Computed values

Q: What does r²SCAN+D3(BJ) give for Ta₂ZnBrCl₅ (Cm, monoclinic)?
A: The energy of mixing from Ta2ZnBr6 and Ta2ZnCl6 in the C2/m structure is 6.046 meV/atom.